Relaxed structures from a DFT study of an As vacancy near the interface of Al2O3 on cation-terminated In0.5Ga0.5As(001)

They can include metastable forms and reference structures, such as a clean host or a free molecule. Learned potentials proposed many of the starting structures, and made any amorphous part.

A periodic cell (Al58As47Ga28H2In28O98, charge +3), relaxed in HSE06:
261
Lattice="11.849 0 0 0 11.7451 0 0.4268 0.5867 31.418" pbc="T T T"
In 6.522 5.636 0.015
In 0.498 0.109 0.054
Ga 9.096 3.139 0.085
O 7.887 10.591 0.131
Ga 2.666 3.311 0.222
In 11.435 6.606 0.272
In 6.155 0.05 0.464
Ga 2.93 9.161 0.832
Ga 8.983 9.272 0.839
As 4.409 4.727 1.514
As 7.664 1.805 1.657
As 10.276 4.706 1.657
As 7.547 7.456 1.747
As 1.702 1.664 1.822
As 1.562 7.466 1.82
As 10.574 10.772 1.873
As 4.447 10.613 2.003
In 0.066 3.212 3.094
In 5.948 3.259 3.059
Ga 9.046 0.362 3.201
Ga 3.128 6.08 3.162
Ga 8.907 6.064 3.229
In 6.019 8.95 3.267
In 0.105 9.111 3.294
Ga 3.034 0.339 3.375
As 1.709 4.628 4.612
As 7.661 10.527 4.606
As 4.494 1.789 4.707
As 10.34 1.831 4.703
As 7.543 4.615 4.684
As 4.362 7.581 4.725
As 10.327 7.566 4.663
As 1.708 10.537 4.78
In 6.071 0.232 6.093
In 11.912 0.298 6.124
Ga 3.06 3.211 6.114
In 0.125 6.117 6.076
In 6.006 6.127 6.135
Ga 8.985 9.066 6.098
Ga 8.945 3.215 6.155
Ga 3.057 9.074 6.198
As 1.691 1.747 7.6
As 7.619 1.704 7.632
As 4.414 4.659 7.615
As 10.355 4.679 7.593
As 1.675 7.586 7.625
As 7.608 7.616 7.599
As 4.46 10.549 7.619
As 10.335 10.538 7.596
Ga 3.071 0.283 9.021
In 6.004 3.179 9.045
In 11.919 3.186 9.046
Ga 3.063 6.127 9.04
Ga 8.993 6.149 9.023
In 11.911 9.061 9.041
Ga 8.987 0.236 9.07
In 6.024 9.068 9.075
As 1.666 4.684 10.517
As 7.622 4.668 10.501
As 4.441 7.552 10.547
As 1.679 10.557 10.481
As 4.422 1.726 10.557
As 10.363 1.704 10.57
As 10.347 7.58 10.556
As 7.617 10.523 10.57
Ga 3.031 3.232 11.917
Ga 8.963 3.199 11.946
Ga 3.037 9.069 11.867
In 11.983 0.239 12.012
In 6.06 0.296 12
In 6.08 6.117 12.009
In 11.962 6.13 12.001
Ga 8.967 9.024 11.99
As 4.418 10.47 13.333
As 10.35 10.478 13.447
As 1.758 1.781 13.5
As 7.607 1.822 13.498
As 4.435 4.603 13.485
As 10.348 4.661 13.492
As 1.635 7.704 13.48
As 7.665 7.545 13.564
Ga 3.372 6.453 14.583
In 11.638 2.847 14.781
Ga 3.105 11.903 14.785
Ga 8.994 12.003 14.802
In 5.971 9.064 14.851
Ga 8.963 5.992 15.043
In 5.986 3.203 15.072
In 11.824 9.049 15.055
As 7.574 10.614 16.193
As 4.647 1.311 16.329
As 1.576 10.717 16.273
As 4.487 7.539 16.447
As 10.29 1.532 16.541
As 7.624 4.565 16.582
As 10.364 7.422 16.622
Ga 2.831 9.008 17.424
Ga 8.78 9.081 17.584
In 6.431 6.456 17.896
In 0.365 0.533 18.063
Ga 8.864 2.878 18.051
In 6.411 11.983 18.125
Ga 3.421 2.013 18.206
O 1.47 7.972 18.216
O 7.332 8.227 18.443
O 1.603 2.19 18.544
In 11.914 6.451 18.554
O 7.895 1.516 18.946
O 4.456 3.282 19.028
H 9.708 3.76 19.008
O 2.844 10.007 19.074
O 8.745 10.223 19.125
O 3.448 6.015 19.514
O 4.017 0.833 19.599
Al 1.369 9.04 19.626
O 5.763 10.465 19.637
O 0.683 4.758 19.685
Al 4.614 4.81 19.839
O 6.111 5.815 19.839
Al 7.216 9.379 19.824
O 11.508 9.363 19.865
Al 1.165 3.078 20.033
O 11.672 11.804 19.97
Al 4.002 10.879 20.135
Al 10.202 10.704 20.178
O 11.679 6.984 20.566
Al 4.427 2.288 20.731
Al 8.028 1.491 20.797
O 11.501 2.588 20.794
O 6.296 2.19 20.937
O 2.253 8.3 20.947
Al 3.124 6.808 20.988
O 9.604 0.537 21.123
O 2.606 3.024 21.07
O 7.161 8.269 21.22
Al 0.445 5.532 21.295
O 4.787 4.024 21.446
Al 6.211 6.729 21.411
Al 10.991 8.414 21.421
O 9.565 9.574 21.405
O 8.582 3.125 21.499
Al 11.458 0.932 21.687
O 3.193 10.617 21.759
O 7.385 11.914 21.933
Al 10.308 3.321 21.956
Al 6.745 3.698 21.965
O 2.112 5.676 21.96
O 4.558 6.939 21.991
O 4.349 1.122 22.186
O 10.946 4.944 22.266
O 1.3 0.963 22.39
O 6.944 5.456 22.394
Al 3.057 4.133 22.474
O 9.897 7.45 22.515
Al 8.486 8.589 22.533
O 0.372 9.088 22.543
Al 2.186 9.246 22.466
Al 6.031 1.054 22.671
Al 9.021 11.511 22.838
Al 2.877 12.06 22.872
O 10.902 11.445 23.001
O 11.046 2.297 23.202
O 6.55 2.676 23.384
O 1.613 3.785 23.618
Al 10.271 6.09 23.55
O 2.912 8.124 23.633
O 4.163 4.783 23.722
O 8.584 9.988 23.688
Al 1.106 2.081 23.812
O 7.616 7.716 23.848
Al 11.857 10.271 23.836
Al 3.833 6.589 23.862
O 8.877 1.194 23.951
O 1.868 10.388 24.031
Al 7.253 6.026 24.095
O 8.946 5.212 24.264
O 2.836 1.315 24.365
O 11.783 6.395 24.438
O 6.23 12.192 24.405
Al 7.373 1.776 24.639
O 5.335 6.841 24.734
Al 1.199 5.146 24.758
Al 10.34 1.705 24.923
Al 2.452 9.021 25.093
Al 8.208 8.96 25.121
O 12.119 1.469 25.226
O 11.067 9.591 25.238
Al 5.057 4.627 25.258
O 6.808 4.777 25.258
O 2.65 5.982 25.259
O 6.398 9.56 25.414
O 9.519 7.58 25.538
Al 8.56 4.162 25.724
Al 11.446 7.808 25.714
O 10.277 3.389 25.764
Al 3.72 1.471 25.91
Al 5.44 8.179 25.922
Al 6.115 11.228 25.899
O 4.652 3.023 25.977
O 7.879 2.537 26.08
O 1.289 8.355 26.195
O 3.771 8.787 26.201
O 9.776 0.522 26.279
O 1.064 4.329 26.321
O 4.605 11.819 26.552
O 8.638 9.715 26.702
Al 10.32 10.532 26.714
Al 0.759 1.078 26.848
O 4.556 5.365 26.897
Al 2.649 5.127 27.039
O 11.18 6.597 27.048
O 2.415 1.505 27.132
Al 11.44 3.696 27.099
Al 9.415 6.671 27.053
O 6.627 7.47 27.077
O 12.121 11.203 27.06
O 6.977 12.08 27.225
O 8.762 5.061 27.26
Al 8.494 1.298 27.392
Al 2.638 8.121 27.586
Al 4.88 3.681 27.749
O 11.568 2.097 27.868
O 1.951 6.485 27.98
Al 7.676 8.844 28.043
Al 5.639 6.34 28.119
O 3.13 3.83 28.215
O 10.862 9.472 28.212
Al 12.143 6.229 28.45
O 4.212 7.578 28.367
O 6.104 9.705 28.434
Al 5.444 12.143 28.376
O 4.935 2.117 28.484
O 8.824 2.688 28.544
O 6.295 4.628 28.465
O 8.906 7.481 28.465
Al 0.4 10.437 28.613
Al 8.036 4.237 28.726
O 11.776 4.52 28.689
O 1.998 9.551 28.666
Al 3.103 1.974 28.768
O 9.263 12.071 28.83
Al 10.592 1.423 29.234
O 3.742 11.925 29.15
Al 5.225 8.57 29.414
Al 10.031 8.489 29.46
O 8.48 9.517 29.519
O 6.197 7.112 29.745
O 11.475 7.206 29.682
Al 3.058 10.488 29.748
O 11.784 11.791 29.715
Al 8.097 11.168 29.786
O 6.542 12.037 29.844
O 1.737 2.15 29.922
Al 0.649 3.55 30.023
O 8.323 4.758 30.446
O 10.901 2.696 30.565
O 4.201 9.381 30.564
H 4.15 3.26 30.68
O 1.496 4.655 31.079
O 10.467 8.796 31.191
O 2.165 10.781 31.232

A periodic cell (Al58As47Ga28H2In28O98, charge +2, net moment 1 μB), relaxed in HSE06:
261
Lattice="11.849 0 0 0 11.7451 0 0.4268 0.5867 31.418" pbc="T T T"
In 6.515 5.642 0.02
In 0.5 0.107 0.064
Ga 9.09 3.14 0.082
O 7.883 10.591 0.13
Ga 2.667 3.312 0.232
In 11.426 6.611 0.273
In 6.152 0.051 0.467
Ga 2.929 9.161 0.835
Ga 8.979 9.273 0.844
As 4.405 4.73 1.521
As 7.661 1.808 1.659
As 10.27 4.707 1.656
As 1.699 1.668 1.829
As 1.556 7.469 1.821
As 7.543 7.461 1.752
As 10.571 10.773 1.877
As 4.444 10.615 2.007
In 0.063 3.219 3.107
In 5.946 3.263 3.071
Ga 9.044 0.367 3.211
Ga 3.121 6.083 3.173
Ga 8.904 6.068 3.237
In 6.018 8.956 3.281
In 0.104 9.114 3.306
Ga 3.031 0.341 3.387
As 1.703 4.635 4.625
As 7.658 10.535 4.617
As 4.491 1.793 4.715
As 10.337 1.837 4.71
As 7.54 4.622 4.693
As 4.357 7.585 4.731
As 10.324 7.57 4.67
As 1.704 10.542 4.791
In 6.068 0.24 6.114
In 11.911 0.307 6.143
Ga 3.057 3.215 6.133
In 0.12 6.126 6.101
Ga 8.984 9.072 6.113
Ga 8.944 3.223 6.172
In 5.998 6.131 6.153
Ga 3.052 9.075 6.216
As 7.617 1.716 7.645
As 1.689 1.754 7.616
As 4.409 4.665 7.63
As 10.352 4.684 7.61
As 1.67 7.595 7.645
As 7.603 7.623 7.606
As 10.334 10.545 7.606
As 4.455 10.553 7.629
Ga 3.068 0.284 9.047
Ga 8.986 6.159 9.043
Ga 8.992 0.25 9.088
In 6.007 3.194 9.073
In 11.924 3.199 9.077
Ga 3.048 6.122 9.069
In 6.022 9.074 9.093
In 11.916 9.084 9.071
As 7.63 4.675 10.525
As 1.666 10.586 10.517
As 4.419 1.735 10.565
As 10.364 1.713 10.584
As 1.664 4.687 10.557
As 4.435 7.557 10.554
As 10.346 7.593 10.56
As 7.617 10.537 10.575
Ga 3.028 9.073 11.879
In 6.059 0.307 12.015
Ga 3.004 3.191 11.968
Ga 8.993 3.217 11.988
In 6.072 6.122 12.025
In 11.911 6.111 12.037
Ga 8.969 9.04 12
In 11.991 0.3 12.077
As 4.408 10.484 13.334
As 7.611 1.83 13.504
As 4.434 4.596 13.488
As 10.383 4.609 13.543
As 1.622 7.698 13.471
As 10.355 10.495 13.451
As 1.694 1.847 13.577
As 7.659 7.562 13.559
Ga 3.334 6.422 14.592
Ga 9.056 0.322 14.816
In 5.978 9.09 14.848
Ga 3.081 11.945 14.751
Ga 8.985 5.994 15.002
In 5.997 3.215 15.083
In 11.83 9.058 15.053
In 12.01 3.341 15.216
As 7.613 10.63 16.169
As 4.653 1.303 16.318
As 1.586 10.723 16.267
As 4.494 7.541 16.422
As 10.36 1.64 16.471
As 7.659 4.567 16.574
As 10.367 7.422 16.606
Ga 2.834 9.001 17.399
Ga 8.782 9.073 17.565
In 6.436 6.444 17.864
In 0.315 0.541 18.03
Ga 8.906 2.84 18.035
In 6.43 11.968 18.093
Ga 3.418 1.986 18.193
O 1.48 7.947 18.192
O 7.327 8.219 18.422
In 11.956 6.383 18.482
O 1.607 2.148 18.557
O 7.896 1.5 18.942
O 4.444 3.263 19.028
H 9.675 3.751 19.032
O 2.847 9.98 19.066
O 8.743 10.206 19.12
O 3.44 5.997 19.508
O 4.009 0.818 19.603
Al 1.368 9.009 19.6
O 5.761 10.451 19.627
O 0.7 4.724 19.676
Al 4.614 4.797 19.821
O 6.104 5.809 19.821
Al 7.21 9.365 19.801
O 11.514 9.35 19.852
Al 1.172 3.047 20.028
O 11.664 11.789 19.958
Al 4 10.861 20.117
Al 10.202 10.684 20.162
O 11.682 6.961 20.516
Al 4.421 2.276 20.719
Al 8.027 1.479 20.783
O 11.503 2.567 20.792
O 6.293 2.178 20.936
O 2.248 8.285 20.937
Al 3.122 6.795 20.977
O 9.601 0.523 21.12
O 2.606 3.007 21.078
O 7.163 8.257 21.206
Al 0.448 5.52 21.261
O 4.788 4.019 21.435
Al 6.21 6.718 21.388
Al 10.996 8.387 21.387
O 9.576 9.556 21.396
O 8.581 3.111 21.499
Al 11.458 0.906 21.66
O 3.193 10.607 21.752
Al 10.311 3.304 21.944
O 7.384 11.909 21.933
Al 6.743 3.689 21.951
O 2.109 5.667 21.955
O 4.558 6.931 21.982
O 4.347 1.122 22.188
O 10.956 4.928 22.246
O 1.294 0.95 22.383
O 6.946 5.449 22.379
Al 2.181 9.236 22.45
Al 3.058 4.124 22.464
O 9.899 7.428 22.494
Al 8.492 8.577 22.515
O 0.366 9.063 22.532
Al 6.03 1.053 22.659
Al 9.021 11.505 22.826
Al 2.877 12.055 22.858
O 10.903 11.437 22.994
O 11.045 2.298 23.207
O 6.55 2.675 23.378
Al 10.28 6.067 23.523
O 1.617 3.774 23.616
O 2.908 8.115 23.622
O 4.162 4.779 23.713
O 8.587 9.977 23.674
Al 1.094 2.073 23.798
Al 3.833 6.584 23.842
O 7.618 7.709 23.838
Al 11.849 10.25 23.819
O 8.88 1.182 23.95
O 1.856 10.371 24.022
Al 7.265 6.016 24.075
O 8.953 5.204 24.254
O 2.83 1.299 24.361
O 11.776 6.383 24.434
O 6.229 12.191 24.401
Al 7.376 1.772 24.627
Al 1.199 5.136 24.748
O 5.327 6.837 24.728
Al 10.339 1.703 24.918
Al 2.444 9.008 25.081
Al 8.207 8.956 25.108
O 12.117 1.47 25.225
O 6.809 4.782 25.249
O 11.063 9.583 25.232
Al 5.056 4.636 25.25
O 2.647 5.974 25.252
O 6.394 9.558 25.406
O 9.511 7.581 25.54
Al 8.558 4.16 25.72
Al 11.437 7.798 25.705
O 10.274 3.386 25.769
Al 3.719 1.469 25.9
Al 5.435 8.176 25.909
Al 6.117 11.229 25.893
O 4.646 3.028 25.971
O 7.877 2.534 26.069
O 1.282 8.346 26.189
O 3.764 8.782 26.193
O 9.777 0.522 26.282
O 1.06 4.327 26.317
O 4.608 11.822 26.55
O 8.633 9.717 26.691
Al 10.319 10.529 26.703
Al 0.76 1.074 26.842
O 4.551 5.368 26.892
Al 2.644 5.126 27.029
O 11.173 6.594 27.047
O 2.416 1.502 27.127
Al 11.44 3.691 27.098
Al 9.408 6.673 27.051
O 6.616 7.474 27.074
O 12.122 11.2 27.055
O 6.979 12.078 27.226
O 8.75 5.066 27.255
Al 8.493 1.304 27.39
Al 2.633 8.119 27.58
Al 4.874 3.682 27.742
O 11.569 2.091 27.867
O 1.946 6.482 27.975
Al 7.669 8.851 28.034
Al 5.63 6.344 28.117
O 3.125 3.829 28.209
O 10.857 9.472 28.206
Al 12.138 6.228 28.448
O 4.204 7.58 28.368
O 6.096 9.709 28.429
Al 5.443 12.143 28.372
O 4.931 2.118 28.479
O 8.797 2.696 28.535
O 6.283 4.633 28.464
O 8.897 7.485 28.461
Al 0.4 10.431 28.607
Al 8.024 4.244 28.723
O 11.775 4.518 28.688
O 1.997 9.549 28.663
Al 3.101 1.973 28.763
O 9.265 12.083 28.838
O 3.74 11.923 29.146
Al 10.612 1.408 29.239
Al 5.22 8.572 29.411
Al 10.024 8.493 29.455
O 8.475 9.526 29.507
O 6.191 7.115 29.744
O 11.471 7.208 29.679
Al 3.056 10.488 29.747
O 11.793 11.781 29.716
Al 8.095 11.176 29.786
O 6.538 12.039 29.844
O 1.734 2.145 29.918
Al 0.649 3.548 30.023
O 8.317 4.764 30.444
O 10.9 2.692 30.561
O 4.199 9.382 30.563
H 4.144 3.257 30.683
O 1.497 4.652 31.077
O 10.458 8.8 31.185
O 2.166 10.781 31.232

A periodic cell (Al58As47Ga28H2In28O98, charge +1), relaxed in HSE06:
261
Lattice="11.849 0 0 0 11.7451 0 0.4268 0.5867 31.418" pbc="T T T"
In 6.487 5.633 0.019
In 0.475 0.113 0.053
Ga 9.073 3.143 0.088
O 7.855 10.58 0.127
Ga 2.65 3.31 0.243
In 11.411 6.593 0.27
In 6.129 0.041 0.473
Ga 2.893 9.155 0.817
Ga 8.951 9.259 0.84
As 4.382 4.715 1.534
As 7.64 1.798 1.662
As 10.247 4.699 1.665
As 1.669 1.657 1.828
As 7.513 7.448 1.754
As 1.531 7.46 1.82
As 10.544 10.758 1.874
As 4.412 10.595 2.002
In 5.917 3.237 3.091
In 11.876 3.193 3.126
Ga 9.013 0.34 3.221
Ga 3.084 6.062 3.189
Ga 8.869 6.052 3.249
In 5.978 8.933 3.292
In 0.062 9.092 3.316
Ga 2.993 0.314 3.392
As 1.665 4.606 4.641
As 7.62 10.507 4.629
As 4.453 1.758 4.725
As 10.302 1.805 4.726
As 7.508 4.599 4.705
As 10.286 7.545 4.686
As 4.324 7.555 4.744
As 1.667 10.513 4.8
In 6.019 0.197 6.141
In 11.916 6.086 6.129
Ga 8.934 9.036 6.143
In 11.871 0.268 6.171
Ga 3.016 3.172 6.159
Ga 8.905 3.189 6.194
In 5.956 6.093 6.18
Ga 3.005 9.035 6.237
As 1.651 1.703 7.646
As 10.3 4.645 7.642
As 7.552 7.583 7.638
As 10.292 10.503 7.628
As 7.57 1.681 7.656
As 4.366 4.621 7.65
As 1.627 7.545 7.662
As 4.409 10.5 7.654
Ga 3.017 0.212 9.096
Ga 8.937 0.209 9.111
In 5.958 3.145 9.107
In 11.887 3.16 9.108
Ga 2.999 6.068 9.109
Ga 8.921 6.109 9.095
In 5.948 9.007 9.146
In 11.862 9.022 9.101
As 4.373 1.676 10.591
As 10.318 1.674 10.595
As 1.63 4.625 10.598
As 7.527 4.652 10.58
As 4.362 7.488 10.611
As 10.303 7.529 10.591
As 1.643 10.467 10.563
As 7.558 10.489 10.581
Ga 3.014 3.159 12.03
Ga 8.918 3.18 11.989
Ga 2.936 8.919 12.029
Ga 8.905 8.988 12.013
In 11.931 11.934 12.049
In 6.003 0.242 12.051
In 11.929 6.106 12.09
In 5.921 6.04 12.156
As 4.343 10.423 13.363
As 10.299 10.444 13.447
As 7.586 1.768 13.51
As 10.278 4.648 13.528
As 7.599 7.504 13.542
As 1.698 1.699 13.562
As 4.296 4.533 13.639
As 1.568 7.564 13.661
In 11.599 2.851 14.821
In 5.952 9.049 14.843
Ga 8.999 11.982 14.827
Ga 3.017 11.789 14.879
In 5.969 3.149 15.071
Ga 9.01 6.128 15.112
In 11.636 8.903 15.071
In 2.818 5.913 15.42
As 7.603 10.557 16.172
As 4.675 1.203 16.314
As 1.517 10.493 16.304
As 7.647 4.531 16.541
As 4.568 7.584 16.479
As 10.335 1.461 16.579
As 10.431 7.311 16.761
Ga 8.862 9.01 17.524
Ga 2.92 8.957 17.579
In 6.501 6.476 17.817
Ga 8.895 2.871 18.008
In 0.46 0.366 18.071
Ga 1.983 5.73 18.135
In 6.496 11.92 18.084
Ga 3.495 1.91 18.192
O 1.613 7.629 18.22
O 7.419 8.198 18.462
O 1.675 2.055 18.561
O 7.905 1.516 18.934
O 4.433 3.284 19.003
H 9.713 3.722 19.013
O 3.185 10.009 18.985
O 8.778 10.232 19.084
O 0.974 4.724 19.545
O 3.436 5.957 19.452
O 4.101 0.842 19.648
Al 0.884 8.265 19.661
O 5.914 10.518 19.689
Al 4.698 4.78 19.803
O 6.108 5.848 19.797
O 11.329 9.272 19.792
Al 7.296 9.379 19.787
Al 1.261 3.005 19.996
O 11.691 11.736 19.995
Al 10.186 10.698 20.133
Al 4.125 10.862 20.116
O 11.825 7.069 20.626
Al 4.453 2.285 20.732
O 11.572 2.591 20.745
Al 8.052 1.496 20.76
O 2.261 8.302 20.817
O 6.325 2.215 20.94
Al 3.157 6.836 20.967
O 9.632 0.573 21.104
O 2.658 2.981 21.093
Al 0.509 5.517 21.091
O 7.189 8.282 21.215
O 4.817 4.051 21.42
Al 6.254 6.743 21.355
Al 10.913 8.436 21.434
O 8.615 3.138 21.477
O 9.532 9.666 21.466
Al 11.489 0.904 21.63
O 3.267 10.621 21.754
Al 10.355 3.312 21.875
Al 6.808 3.704 21.941
O 2.158 5.659 21.876
O 4.596 6.951 21.924
O 7.418 11.946 21.938
O 11 4.955 22.101
O 4.384 1.159 22.219
O 6.993 5.473 22.349
Al 2.177 9.274 22.329
O 1.319 0.956 22.369
Al 3.084 4.136 22.446
O 9.843 7.447 22.476
Al 8.446 8.628 22.544
O 0.355 9.131 22.479
Al 6.067 1.085 22.659
Al 9.044 11.509 22.805
Al 2.91 12.063 22.845
O 10.914 11.487 23.014
O 11.077 2.343 23.173
O 6.594 2.713 23.379
Al 10.331 6.046 23.41
O 2.876 8.119 23.53
O 1.636 3.799 23.596
O 4.174 4.814 23.693
O 8.565 10.011 23.715
Al 1.119 2.091 23.771
Al 3.813 6.607 23.83
Al 11.873 10.291 23.803
O 8.906 1.207 23.935
O 7.594 7.733 23.858
Al 7.357 6.02 24.03
O 1.867 10.396 23.982
O 9.015 5.207 24.201
O 2.842 1.323 24.349
O 6.256 0.478 24.402
O 11.77 6.39 24.388
Al 7.41 1.794 24.62
Al 1.199 5.151 24.723
O 5.28 6.856 24.743
Al 10.365 1.718 24.88
Al 2.435 9.012 25.004
Al 8.193 8.977 25.132
O 12.136 1.494 25.202
Al 5.087 4.712 25.228
O 6.853 4.835 25.225
O 2.638 6.004 25.228
O 11.066 9.604 25.203
O 6.385 9.584 25.424
O 9.497 7.615 25.553
O 10.296 3.402 25.745
Al 8.596 4.18 25.698
Al 11.424 7.813 25.669
Al 3.732 1.514 25.883
O 4.664 3.08 25.945
Al 5.422 8.198 25.91
Al 6.122 11.262 25.887
O 7.891 2.566 26.065
O 1.279 8.358 26.13
O 3.746 8.82 26.134
O 9.788 0.543 26.267
O 1.067 4.354 26.299
O 4.618 11.866 26.543
O 8.635 9.748 26.702
Al 10.326 10.548 26.684
Al 0.77 1.099 26.822
O 4.559 5.402 26.882
Al 2.65 5.157 27.008
O 11.182 6.616 27.025
O 12.125 11.224 27.035
O 2.424 1.538 27.111
Al 11.451 3.713 27.082
Al 9.416 6.696 27.051
O 6.628 7.501 27.066
O 8.777 5.079 27.239
O 6.984 12.107 27.223
Al 8.506 1.319 27.374
Al 2.628 8.16 27.526
Al 4.881 3.711 27.714
O 11.577 2.114 27.849
O 1.954 6.52 27.947
Al 7.678 8.871 28.036
Al 5.64 6.366 28.098
O 3.132 3.864 28.19
O 10.866 9.489 28.195
O 4.214 7.629 28.305
O 6.304 4.651 28.429
Al 12.149 6.255 28.427
O 6.114 9.726 28.449
Al 5.443 12.183 28.364
O 4.931 2.153 28.465
O 8.841 2.713 28.521
O 8.902 7.495 28.467
O 1.999 9.582 28.626
Al 0.399 10.463 28.591
Al 8.042 4.256 28.705
O 11.787 4.543 28.671
Al 3.1 2.009 28.752
O 9.255 12.1 28.831
O 3.743 11.951 29.139
Al 10.591 1.449 29.216
Al 5.211 8.587 29.398
Al 10.034 8.51 29.451
O 8.492 9.545 29.503
O 6.156 7.112 29.742
O 11.484 7.226 29.667
Al 3.053 10.511 29.726
O 11.78 11.811 29.696
Al 8.085 11.191 29.779
O 6.533 12.07 29.839
O 1.729 2.169 29.901
Al 0.643 3.568 30.016
O 8.306 4.762 30.434
O 4.178 9.388 30.544
O 10.892 2.715 30.551
H 4.118 3.253 30.683
O 1.488 4.667 31.077
O 10.442 8.786 31.189
O 2.144 10.787 31.205
